DFT results

- O-deficient, Mg-doped monoclinic HfO2 (P21/c), 6.25% of cation sites holding Mg and 3.12% of O sites empty for charge neutrality, clamped to the polar phase's (111) plane at 0% biaxial strain, in its own lowest orientation, one quasi-random Hf30Mg2O62 cell: r2SCAN+rVV10 (remark: the monoclinic phase is strongly distorted) crystal density 9.611 g/cm3, effective polar phonon frequency 268 cm-1
- IrAl (space group Pm-3m), randomly placed Ir vacancies, 2.8 per 100 lattice sites, or 6% of the Ir sites: PBEsol crystal density 13.1 g/cm3, (V − V_perfect)/V_perfect at equal number of lattice sites (uncertainty ≥ 0.5 pp) -1.0 %
- strontium-doped Hf0.5Zr0.5O2 in the polar Pca2_1 phase, Sr on 3.12% of cation sites with compensating V_O on 1.56% of O sites, (001) film at -2% biaxial strain, one quasi-random Zr16Hf15SrO63 cell: r2SCAN+rVV10 crystal density 8.261 g/cm3, effective polar phonon frequency 321 cm-1
- Ca-doped monoclinic ZrO2 (P21/c) with 3.12% of cation sites doped, charge-compensating O vacancies on 1.56% of O sites and uncompensated O vacancies on a further 1.56%, stress-free, one quasi-random Zr31CaO62 cell: r2SCAN+rVV10 crystal density 5.699 g/cm3, effective polar phonon frequency 348 cm-1
- magnesium-doped ZrO2 in the polar Pca2_1 phase, Mg on 3.12% of cation sites with compensating V_O on 1.56% of O sites, (001) film at -3% biaxial strain, one quasi-random Zr31MgO63 cell: r2SCAN+rVV10 crystal density 6.154 g/cm3, effective polar phonon frequency 323 cm-1
- Pca2₁ HfO2 with 6.25% Ti on the cation sites, (001) film at +2% biaxial strain, one quasi-random Hf30Ti2O64 cell: r2SCAN+rVV10 crystal density 9.931 g/cm3, effective polar phonon frequency 279 cm-1
- NiSi2 (space group Fm-3m), random substitution of silicon by carbon, 5.8 per 100 lattice sites, or 9% of the Si sites: PBEsol (remark: many defects may have changed form on relaxing) crystal density 4.89 g/cm3, (V − V_perfect)/V_perfect at equal number of lattice sites (uncertainty ≥ 0.5 pp) -2.9 %
- wurtzite AlN alloyed with La at 16.7% of the cation sites, (0001) film at -3% biaxial strain, one quasi-random Al40La8N48 cell: r2SCAN+rVV10 crystal density 4.357 g/cm3, effective polar phonon frequency (⊥ c) 546 cm-1, effective polar phonon frequency along the c axis 498 cm-1
- O-deficient, Gd-doped monoclinic HfO2 (P21/c), 12.5% of cation sites holding Gd and 3.12% of O sites empty for charge neutrality, clamped to the polar phase's (001) plane at -2% biaxial strain, in its own lowest orientation, one quasi-random Hf28Gd4O62 cell: r2SCAN+rVV10 crystal density 10.067 g/cm3, effective polar phonon frequency 348 cm-1
- polar Pca2₁ phase of HfO2 doped with N on 9.38% of anion sites and compensated by vacancies on 4.69% of O sites, stress-free, Hf32O55N6 cell: r2SCAN+rVV10 crystal density 10.409 g/cm3, effective polar phonon frequency 295 cm-1
- wurtzite AlN co-doped with Mg (12.5% of cation sites) and Zr (12.5% of cation sites), stress-free, one quasi-random Al36Mg6Zr6N48 cell: r2SCAN+rVV10 crystal density 3.612 g/cm3, effective polar phonon frequency (⊥ c) 618 cm-1, effective polar phonon frequency along the c axis 490 cm-1
- solid Zr(C16H22Si)Cl2 (C16H22Si has SMILES CC(C)(C)c1c[cH-]c([Si](C)(C)c2ccc[cH-]2)c1), molecular crystal, space group P21/c, 4 formula units per primitive cell, an ordered model of a disordered crystal: rev-vdW-DF2 ρ_calc 1.532 g/cm3, lattice constant along the unique axis 12.468 Å
- monoclinic P21/c ZrO2 doped with 6.25% Si on the cation sites, clamped to the polar phase's (111) plane at 0% biaxial strain, in its own lowest orientation, one quasi-random Zr30Si2O64 cell: r2SCAN+rVV10 (remark: the monoclinic phase is strongly distorted) crystal density 5.567 g/cm3, effective polar phonon frequency 288 cm-1
- solid Mo(C11H19N2)O2Cl (C11H19N2 has SMILES CC(C)(C)c1cc(C(C)(C)C)[n-]n1), molecular crystal, space group Cc, 4 formula units per primitive cell: rev-vdW-DF2 ρ_calc 1.567 g/cm3, lattice constant along the unique axis 10.215 Å
- samarium-doped HfO2 in the polar Pca2_1 phase, Sm on 18.8% of cation sites with compensating V_O on 4.69% of O sites, stress-free, one quasi-random Hf26Sm6O61 cell: r2SCAN+rVV10 (remark: the polar phase is strongly distorted) crystal density 9.808 g/cm3, effective polar phonon frequency 272 cm-1
- wurtzite AlN with Sc on 50% of the cation sites, (0001) film at -1% biaxial strain, one quasi-random Al24Sc24N48 cell: r2SCAN+rVV10 crystal density 3.468 g/cm3, effective polar phonon frequency (⊥ c) 598 cm-1, effective polar phonon frequency along the c axis 434 cm-1